Simulation summary

PBE predicts that rhombohedral Y3Au3SeS5 in R3 has an energy of formation of -1.09 eV/atom.
PBEsol gives monoclinic Hf2N2O in C2/m an energy of formation of -2.23 eV/atom.